DFT results

Q: What does r²SCAN ΔSCF give for Hf_Ga in InGaZnO4 (IGZO) (P2/m) (Ga and Zn ordered in rows, charge +1, atom: O with 1 Ga at 1.90 Å, 1 Hf at 1.99 Å and 2 Zn at 2.01 to 2.44 Å, 2.0 Å from the defect) (remark: such values missed their lab check)?
A: The core-level O 1s binding-energy shift (relative to the same site in the perfect crystal) is 0.53 eV, the core-level O 1s binding-energy shift (relative to the mean over O's sites in the perfect crystal) is 0.80 eV, the initial-state part of the O 1s shift (relative to the same site in the perfect crystal) is 0.53 eV and the final-state (screening) part of the O 1s shift (relative to the same site in the perfect crystal) is 0.00 eV.